Calculated properties

rhombohedral Bi2SbTe (R-3m) by LDA (remark: doubtful: it relaxed to a cell whose proportions differ from the given one's by over 8%) => energy of formation -0.03 eV/atom
Ta2WTeS5 (Cm) by SG4 (remark: doubtful: it includes the strain energy of another functional's geometry) => energy of formation -0.82 eV/atom
orthorhombic MgCd5Y3Ag3 (Imm2) by HSE06 => energy of formation -0.31 eV/atom
monoclinic La2Sc4As2S (Cm) by AM05 (remark: doubtful: it includes the strain energy of another functional's geometry) => energy of formation -1.02 eV/atom
orthorhombic La3Mn2N5 (Immm) by r²SCAN (remark: not the ground state; doubtful) => energy of formation -1.16 eV/atom
monoclinic Ag3ICl2Br6 (C2/m) by r2SCAN+D3(BJ) (remark: doubtful: it includes the strain energy of another functional's geometry) => energy of formation -0.39 eV/atom
GaGe2Sb (I-42d) by HSE06 => energy of formation -0.01 eV/atom
hexagonal Zr3IrGa5 (P-62m) by PET-OMat-S (machine-learned potential) => energy of formation -0.65 eV/atom